Computed values

[r2SCAN+rVV10] TiO₂ (anatase, 8 f.u.) with Ti partially replaced by 1 Sc and 1 V, most stable configuration found, cell and ions fully relaxed, P4̄2m symmetry, ideal anatase axes (a ≤ b) (remark: not checked against measurements): a-axis length = 3.771 Å, b-axis length = 3.771 Å, unit cell parameter c = 9.653 Å, volume per f.u. = 34.32 Å³
[transition-state theory on r2SCAN+rVV10 (no better than guessing on published processes)] clean W(110) vs. a-Si₃N₄ bearing 4.3 NH₂/nm² and 4.3 NH/nm², initial uptake of tetrakis(dimethylamido)molybdenum after the inhibitor bis(dimethylamino)dimethylsilane (100 Pa; a layer with a one-molecule gap in each cell wherever it stays), precursor partial pressure 10 Pa (remark: this method missed its lab check on sticking probabilities; first steps on ideal surfaces, not a film's selectivity; one patch of a glass that a learned potential made; the reference surface relaxed to a lower form; the slab has a lower form; this approach missed its lab check on selectivity; uptake on W(110) may be too high): lg of the substrate-to-substrate uptake rate ratio, W(110) divided by Si₃N₄, T = 150 °C = 5.5, lg of the substrate-to-substrate uptake rate ratio, W(110) divided by Si₃N₄, T = 250 °C = 5.7, lg of the substrate-to-substrate uptake rate ratio, W(110) divided by Si₃N₄, T = 350 °C = 5.9
[RPBE//r2SCAN+rVV10] ScF3(100) at its fivefold site, ligand transfer F* + AlCl(CH3)2 → Cl* + AlF(CH3)2, which hands Cl to a top Sc atom (originally bonded to 5 F), 1.62 nm² cell (remark: not checked against measurements): E_ads of the reactant prior to reaction (more negative = stronger binding) = -0.89 eV, ΔE_rxn (separated reactants → separated products) = 0.12 eV
[rev-vdW-DF2//r2SCAN+rVV10] a-SiO₂ with a surface OH coverage of 4.1 per nm², reaction O-H* + SiH3(NiPr2) → O-SiH2(NiPr2)* + H2 (SiH3(NiPr2) = (diisopropylamino)silane), 1.45 nm² supercell (remark: not checked against measurements; one patch of a glass that a learned potential made; the slab has a lower form): ΔE_rxn (separated reactants → separated products) = -1.47 eV, reaction energy from the separated reactants to the separated products, with the surface annealed = -1.58 eV
[r2SCAN+rVV10] β-Si₃N₄(0001) with OH and NH coverages of 6.0 and 6.0 nm⁻², etch step (*N)2(*NH)Si(OH) + H2O(g) → (*N)2Si(OH)2···*NH2 (H2O adding across the Si-N back bond (to *NH), with a neighbouring group of the surface as the proton's relay), 1.50 nm² surface cell (remark: the surface is metastable, as it has a lower form): bond length d_Si–O in the product for the bond formed in the reaction = 1.77 Å, bond length d_O–H in the product for the bond formed in the reaction = 0.99 Å, bond length d_N–H in the product for the bond formed in the reaction = 1.03 Å
[r2SCAN] N occupying an interstitial site at the (011) twin boundary of C54-structured TiSi₂, 0.88 at./nm² of solute, a < b < c (remark: not checked against measurements): ΔE_seg, most stable site, referenced to the like site in bulk TiSi₂ (negative for binding) = -0.31 eV
[PBEsol] polar orthorhombic (Pca21) ZrO2 with Ca on 3.12% of the cation sites and compensating vacancies on 1.56% of the O sites, (111) film at +3% biaxial strain, one quasi-random Zr31CaO63 cell (remark: not checked against measurements): tr(ε^S)/3 (static, relative) = 33.7, film k value (static, out-of-plane, fixed strain) = 34.4, one third of the trace of the optical dielectric tensor = 5.41, εaa(0) at fixed strain, a being the long axis = 24.2, static dielectric tensor component ε22 at constant strain = 35.5, static k value along the polar c axis at fixed strain = 41.5
[scalar-relativistic r2SCAN] isolated neutral He–Pt atom pair, lowest-lying state found, measured from the free-atom dissociation limit (remark: not checked against measurements): V(r = 0.35 Å) = 701.9 eV, V(r = 0.4 Å) = 493.8 eV, V(r = 0.45 Å) = 353.4 eV, V(r = 0.5 Å) = 256.6 eV
[rev-vdW-DF2] pristine (111) facet of Cu, ordered monolayer of the alkyne C8H6 (R-C≡CH → RCC* + ½ H2, R = phenyl), surface density 4.55 molecules per nm², 2 in each cell (remark: this kind of calculation missed its lab check; such tilts were far too large): average tail tilt angle from the surface normal = 34 degrees
[r2SCAN+rVV10] single molybdenum adatom at the B-type step edge, with its triangular microfacet, on gold (111) (remark: the adatom is metastable, as it's lower once it enters or rearranges the surface): nearest-neighbour distance to Au at the foot of the step = 2.69 Å, q_Bader at the step foot = 0.83 e, absolute Hirshfeld spin moment at the foot of the step = 3.69 μ_B
[optB88-vdW//rev-vdW-DF2] the reaction SiCl2N(C(CH3)(NCH3))(CH3)* → SiClN(C(CH3)(NCH3))(CH3)* + Cl* on Ni/Si-terminated NiSi(111) (remark: not checked against measurements): ΔEr (each adsorbed species calculated separately) = -0.22 eV
[r2SCAN] 4H-carborundum, (Ti_Si + Hᵢ) complex, 4H polytype, charge -1, Cs symmetry, local vibrational mode: the 2nd highest of 3: H→D isotope shift of the defect's harmonic vibrational frequency = -326.6 1/cm, harmonic H/D frequency ratio with the defect's H replaced by D = 1.333
[ωB97M-V//ωB97X-D3(BJ)] OH⁻ formation via the gas-phase ion-pair process Pt(OH) + e → OH⁻ + Pt⁺ + e (remark: not checked against measurements): thermodynamic threshold (T = 0 K) = 9.89 eV
[LAK on r2SCAN geometries] a-InGaZnO (In:Ga:Zn = 2:2:1), Ga atom (bonded to 4 O at 1.82 to 1.89 Å) (the higher in coupling of 2 such), pristine, quenched model 1 (remark: such values missed their lab check; a learned potential made the glass): quadrupole interaction constant C_Q of the ⁷¹Ga nucleus = 9.1 MHz
[LAK on r2SCAN geometries] a-InGaZnO (In:Ga:Zn = 3:1:1), O atom (bonded to 3 In and 1 Zn; 3.76 Å from the defect) at interstitial H (charge +1; as a hydroxyl; nearest metals Zn at 2.5 Å, In at 2.7 Å, Zn at 2.7 Å, In at 2.8 Å and Zn at 2.8 Å) (remark: such values missed their lab check; a learned potential made the glass; the sign means little, as η is near 1): ¹⁷O quadrupole coupling constant (C_Q) = -2.40 MHz
[scalar-relativistic CCSD(T)] an isolated pair of neutral Ba and Os atoms, lowest electronic state found, head-on collision, by centre-of-mass energy (remark: not checked against measurements; lacks spin-orbit coupling, which matters here): minimum internuclear distance at a collision energy of 1 eV = 1.946 Å, minimum internuclear distance at a collision energy of 3 eV = 1.858 Å, minimum internuclear distance at a collision energy of 10 eV = 1.697 Å, minimum internuclear distance at a collision energy of 30 eV = 1.505 Å, minimum internuclear distance at a collision energy of 100 eV = 1.257 Å
[one-shot HSE06 on r2SCAN+rVV10 orbitals and geometries] freestanding Hf₀.₅Zr₀.₅O₂ membrane with (100) faces and 6 cation layers, derived from the monoclinic P21/c polymorph, alternating planes of hafnium and zirconium, uptake of 4 H₂O per 27 Å² cell on each face (remark: not checked against measurements): E_rel w.r.t. monoclinic P21/c bulk and H₂O(g) at 0 K = -172.0 meV per cation
[ωB97M-V//ωB97X-D3(BJ)] gaseous TiI3, name: titanium triiodide: Ti 3d character of the orbital vacated on vertical ionization = 84 %, Ti 4s character of the orbital vacated on vertical ionization = 8 %, ionized-orbital character not attributable to occupied free-atom shells (vertical ionization) = 6 %, √⟨r²⟩ of the orbital emptied upon vertical ionization = 1.1 Å
[r2SCAN+rVV10] perovskite SrTiO₃:La,Al (1 La_Sr + 1 Al_Ti per 8 f.u.), one SQS realization, zero-stress geometry, s.g. P1 (remark: not checked against measurements): average length of the bonds to aluminum = 1.930 Å, shortest nearest-neighbour bond length at Al sites = 1.927 Å, CN_eff(Al) = 6, greatest distance of any Al atom from its ideal site = 0.01 Å, greatest distance of any O atom from its ideal site = 0.28 Å
[r2SCAN] a-In-Ga-O (cation ratio In:Ga = 1:5), O atom (bonded to 1 In and 2 Ga; 2.04 Å from the defect) at interstitial H (charge +1; as a hydroxyl; nearest metals In at 2.4 Å, Ga at 2.5 Å, In at 2.6 Å, Ga at 3.0 Å and Ga at 3.4 Å) (remark: such values missed their lab check; a learned potential made the glass): ¹⁷O quadrupole coupling constant (C_Q) = -4.27 MHz, electric field gradient asymmetry parameter = 0.86
[r2SCAN ΔSCF] Si (elemental silicon), (In_Si + Naᵢ) complex, charge 0, atom: In with 4 Si at 2.45 to 2.61 Å and 1 Na at 2.59 Å, part of the defect (remark: such values missed their lab check, which had only other elements; one k-point can split like atoms by about 0.3 eV): In 3d BE shift referenced to the indium-on-silicon defect with charge -1 = 0.58 eV, initial-state In 3d binding-energy shift with respect to the In_Si defect with charge -1 = 0.56 eV, final-state contribution to the In 3d core-level shift relative to In on the Si site in charge state -1 = 0.02 eV
[r2SCAN] amorphous In-Ga-Zn oxide (In:Ga:Zn = 1:3:2), Ga atom (bonded to 4 O; 3.43 Å from the defect) at an O vacancy (charge +2; the missing O was bonded to 1 In, 1 Ga and 1 Zn; nearest metals Zn at 2.4 Å, In at 2.9 Å, Ga at 3.2 Å, Ga at 3.3 Å and Ga at 3.4 Å) (remark: not checked against measurements; a learned potential made the glass; without the cell's charged background, about 0.2 eV higher per unit of positive charge; with the core hole its sign may differ): initial-state ΔBE(Ga 1s) vs. the Ga mean in the defect-free film = 0.24 eV, initial-state gallium 1s core-electron binding energy minus that of the same atom without the defect = 0.18 eV
[ωB97X-D3(BJ)] gaseous GaPhCl2, name: dichloro(phenyl)gallium: Hirshfeld atomic charge of Ga = 0.51 e, Hirshfeld charge on the phenyl ligand = -0.07 e, Hirshfeld charge q(Cl) per atom = -0.22 e
[transition-state theory on optB88-vdW//r2SCAN+rVV10] clean (0001) surface of ruthenium, bis(cyclopentadienyl)ruthenium adsorbed on a full inhibitor layer of bis(dimethylamino)dimethylsilane (bound by SiMe2(NMe2)2 → SiC6H17N2* + ½ H2; 1.9 per nm²), 10 Pa gas pressure, 1.57 nm² cell (remark: not checked against measurements; with estimated vibrations): log10 θ_mol,eq (fractional, non-reactive) at 250 °C = -4.7
[HISS] an interstitial O2 molecule in amorphous In-Zn oxide (In:Zn = 1:3), at a site beside a void where it rests at charge 0 as a triplet O2 molecule, with O bonded to no metal, and O bonded to Zn at 2.27 Å (remark: a learned potential made the glass; not checked against measurements, and a related check on crystals missed; one site in one model; includes a lasting rearrangement of the glass): trap depth Ec − Et (0/-2) = 1.09 eV, trap depth Ec − Et (-1/-2) = 0.76 eV
[r2SCAN+rVV10] wurtzite AlN co-doped with 25% Mg and 25% Zr on the cation sublattice, with the dopants forming complete columns along the c axis, unstrained single-domain Al₂₄Mg₁₂Zr₁₂N₄₈ supercell (remark: not checked against measurements): piezoelectric stress coefficient e33 = 2.81 C/m², piezoelectric stress coefficient e31 = -0.81 C/m², piezoelectric stress coefficient e15 = -0.23 C/m², thin-film piezoelectric stress constant e31,f (clamped) = -2.42 C/m²
[PBE0-D3(BJ)] gaseous WF6(PH3): r(W-F) between the central atom and the ligand = 1.831 Å, r(W-P) between the central atom and the ligand = 4.661 Å, IAO charge on the central W = 2.48 e, QTAIM charge on the central W = 3.57 e
[r2SCAN+rVV10//rev-vdW-DF2] reaction Al(CH3)2(Cp)* → Al(CH3)(Cp)* + CH3* on Al-terminated Al3Ta(110) (remark: the same calculation in rev-vdW-DF2 missed its lab check; only an estimate, as no saddle converged): forward barrier Ea,fwd, referenced to the adsorbed reactant = 0.61 eV, Ea,app (from the gas-phase reactant) = -1.07 eV
[r2SCAN + SOC] Ba₃Li₄Sb₄ (No. 71), r²SCAN geometry, a < b < c setting (remark: without dispersion, so weakly bound layers or chains may lie too far apart; its Fermi surface is small, so slight doping could change this greatly; it has a gap, or nearly one, in some functional, so may be no metal): ballistic conductance per unit area across the (001) plane = 0.00637 ×10¹⁵ S/m², ballistic conductance per unit area across the (100) plane = 0.0226 ×10¹⁵ S/m², ballistic conductance per unit area across the (010) plane = 0.0350 ×10¹⁵ S/m², ballistic conductance per unit area across the (110) plane = 0.0277 ×10¹⁵ S/m², ballistic conductance per unit area across the (101) plane = 0.0217 ×10¹⁵ S/m², ballistic conductance per unit area across the (011) plane = 0.0322 ×10¹⁵ S/m²
[PBE0-D3(BJ)/SMD//B3LYP-D4 with 12 explicit outer waters] aqueous equilibrium [SnF3]⁻ + F⁻ ⇌ [SnF4]²⁻ (remark: the same calculation in ωB97M-V/SMD missed its lab check; the method's mean absolute error on like measurements is 2.2 log units): log stability constant (log₁₀ K) at 25 °C = -3.7
[r2SCAN with semicore states] a-InGaZnO (In:Ga:Zn = 5:1:6), O atom (bonded to 1 In, 2 Ga and 1 Zn at 1.90 to 2.19 Å), pristine, quenched model 1 (remark: such values missed their lab check; a learned potential made the glass): ¹⁷O quadrupole coupling constant (C_Q) = 2.68 MHz
[ωB97X-D3(BJ)] the gas-phase reaction Hf(CH3)2Cp2 + cyclo[NHSiH2NHSiH2] → Hf(NHSiH2NHSiH2CH3)(CH3)Cp2, second reactant: a molecular model of a silazane ring of two Si; surface modeled: silicon nitride (remark: a structure keeps a stray imaginary mode): activation entropy at 298 K and 1 bar relative to the separated reactants on the singlet surface = -219.3 J/(mol K), ZPE contribution to ΔH‡ relative to the separated reactants on the singlet surface = 17.1 kJ mol⁻¹